First-principles data

r2SCAN+rVV10//rev-vdW-DF2 predicts that the dissociation of adsorbed CH$_3$C(O)$_2$CHC(CH$_3$)O into adsorbed acetylacetonate and adsorbed O on Rh(211) (acac: acetylacetonate) (remark: the same calculation in rev-vdW-DF2 missed its lab check; the slab's lower magnetic state isn't used) has a forward activation barrier from the adsorbed reactant of 0.56 eV.
r2SCAN+rVV10//rev-vdW-DF2 gives dissociation of adsorbed C$_2$H$_5$ into CH$_3$CH* and H* on Si-terminated NbSi$_2$(10$\bar{1}$2) (remark: the same calculation in rev-vdW-DF2 missed its lab check) a forward activation barrier from the adsorbed reactant of 0.82 eV.
RPBE//rev-vdW-DF2 predicts that the reaction Ir(EtCp)(cod)* → Ir(cod)* + (EtCp)* on Ir(111) (cod: 1,5-cyclooctadiene) (remark: the saddle is mainly another motion than the bond's breaking; the reactant is unbound in this method, so this means little) has a forward activation barrier from the adsorbed reactant of 1.37 eV.
optB88-vdW//rev-vdW-DF2 predicts that the reaction MoCl* → Mo* + Cl* on Mo(110) precovered with 14.3 Si per nm² (1.12 nm² cell) (remark: the same calculation in rev-vdW-DF2 missed its lab check on clean surfaces' barriers; the surface itself rearranges; the barrier may be too high, as the path starts above the reactants' lowest state) has a forward activation barrier from the adsorbed reactant of 0.66 eV and an E$_a$,rev (from separately adsorbed products) of 0.54 eV.
optB88-vdW//rev-vdW-DF2 predicts that the elementary step *Ti(NH$_3$)I → *Ti(NH$_2$)(HI) on the N/Ti-terminated (100) surface of TiN (remark: the same calculation in rev-vdW-DF2 missed its lab check; the barrier may be too low, as DFT didn't follow the whole path) has a forward activation barrier from the adsorbed reactant of 2.26 eV.
r2SCAN+rVV10//rev-vdW-DF2 predicts that the reaction HCOOH* → HCOO* + H* on Ru(0001) precovered with 1.3 PhEt per nm² (1.59 nm² cell, PhEt: ethylbenzene) (remark: the same calculation in rev-vdW-DF2 missed its lab check on clean surfaces' barriers) has a forward activation barrier from the adsorbed reactant of 0.21 eV and an E$_a$,rev (from separately adsorbed products) of 1.61 eV.
optB88-vdW//rev-vdW-DF2 gives CH$_2$NH$_2$(ads) → CH$_2$NH(ads) + H(ads) on Al-terminated θ-phase CuAl$_2$(001) (remark: the same calculation in rev-vdW-DF2 missed its lab check) a forward activation barrier from the adsorbed reactant of 0.88 eV.
r2SCAN+rVV10//rev-vdW-DF2 gives the reaction cyclo[CH(SiH3)CHCHCHCH]* → (Cp)* + SiH3* on Ni-terminated δ-Ni2Si(100) (axes b < a < c) (remark: the same calculation in rev-vdW-DF2 missed its lab check; it probably has a faster way to split) a forward activation barrier from the adsorbed reactant of 1.30 eV and an apparent activation barrier, referenced to the gas-phase reactant of -2.19 eV.